Simulation summary

[WC] trigonal NbHf5N6 [P-3m1], -0.5% biaxial strain in the (0001) plane: density of states within about 0.4 eV of the Fermi level = 0.316 states/eV per atom
[PBEsol] trigonal WSiC2 [P3m1], P3m1 order with 25% unlike pairs: density of states within about 0.4 eV of the Fermi level = 0.336 states/eV per atom, energy relative to the P63mc order = -92.23 meV/atom
[PBE] tetragonal Al10Ni3Rh2 [P4/mmm], +1.5% biaxial strain in the (001) plane: density of states within about 0.4 eV of the Fermi level = 0.421 states/eV per atom, energy relative to the unstrained cell = 4.560 meV/atom, mean in-plane stress, positive in tension = 3.134 GPa
[WC] orthorhombic Pt7Si4 [Imm2], +1% biaxial strain in the (100) plane: density of states within about 0.4 eV of the Fermi level = 0.323 states/eV per atom
[r2SCAN] trigonal Mo3WHf2N6 [P3m1], at 1.5 GPa: density of states within about 0.4 eV of the Fermi level = 0.384 states/eV per atom
[revPBE] TiV3O8 [P2/m], -1.5% biaxial strain in the (001) plane: density of states within about 0.4 eV of the Fermi level = 0.407 states/eV per atom, spin polarisation near the Fermi level = 89.28 %, largest spin moment on one atom = 1.131 μB
[PBEsol] rhombohedral NiIrSi4 [R-3m]: density of states within about 0.4 eV of the Fermi level = 0.253 states/eV per atom
[PBEsol] cubic Cr2HgS4 [Fd-3m], +1.5% uniaxial strain along [001], other dimensions held: density of states within about 0.4 eV of the Fermi level = 0.086 states/eV per atom, spin polarisation near the Fermi level = 40.97 %, largest spin moment on one atom = 2.872 μB, energy relative to the unstrained cell = 1.392 meV/atom, uniaxial stress, positive in tension = 1.786 GPa [expt.: unstrained Cr2HgS4 (Fd-3m): ordered moment 2.71 μB (for Cr, 4.2 K)]
[r2SCAN] tetragonal NbHfSiGeO8 [I-4m2]: density of states within about 0.4 eV of the Fermi level = 0.251 states/eV per atom
[LDA] trigonal VHf2N3 [P-3m1], +2.4% biaxial strain in the (11-20) plane: density of states within about 0.4 eV of the Fermi level = 0.470 states/eV per atom
[PBE] Ti4Ni4GeSi3 [Pm], at 12 GPa: density of states within about 0.4 eV of the Fermi level = 0.484 states/eV per atom
[PBEsol] orthorhombic In3Ag5Sb4 [Pmm2], +1.8% shear strain between [001] and [010] (remark: doubtful): density of states within about 0.4 eV of the Fermi level = 0.379 states/eV per atom
[LDA] AuAg12In3 [Pmmm], +1.6% uniaxial strain along [010], other dimensions held: density of states within about 0.4 eV of the Fermi level = 0.298 states/eV per atom
[rSCAN] Ti3Ta3Al2C4 [P-3m1]: density of states within about 0.4 eV of the Fermi level = 0.294 states/eV per atom
[PBEsol] orthorhombic PdFe2MnB2 [Cmm2], on the lattice of MnFe2CoB2: density of states within about 0.4 eV of the Fermi level = 0.830 states/eV per atom, spin polarisation near the Fermi level = 1.79 %, largest spin moment on one atom = 1.672 μB
[PBE] cubic Ag4ScMg3 [Im-3m]: density of states within about 0.4 eV of the Fermi level = 0.596 states/eV per atom